At the r²SCAN+rVV10 level, Pb<sub>7</sub>SeBr<sub>12</sub> [R-3, #148] shows a distance between the nearest lead and bromine atoms of 3.00 Å and a distance between the nearest lead and selenium atoms of 3.09 Å.